[r²SCAN] rhombohedral PdAg₆F₁₂ [R3̄]: Ag-projected ⟨ω_ph⟩ = 106 cm-1, Pd-projected ⟨ω_ph⟩ = 255 cm-1, F-projected ⟨ω_ph⟩ = 230 cm-1
[r²SCAN+rVV10] BaIn2P2 [P63/mmc]: Ba-projected ⟨ω_ph⟩ = 90 cm-1, In-projected ⟨ω_ph⟩ = 113 cm-1, P-projected ⟨ω_ph⟩ = 249 cm-1
[r²SCAN] trigonal Sn₄Ir [P3₁21]: Ir-projected ⟨ω_ph⟩ = 116 cm-1, Sn-projected ⟨ω_ph⟩ = 117 cm-1
[r²SCAN+U] tetragonal FeMnSbO₆ [P4₂nm]: Mn-projected ⟨ω_ph⟩ = 336 cm-1, Fe-projected ⟨ω_ph⟩ = 254 cm-1, Sb-projected ⟨ω_ph⟩ = 234 cm-1, O-projected ⟨ω_ph⟩ = 474 cm-1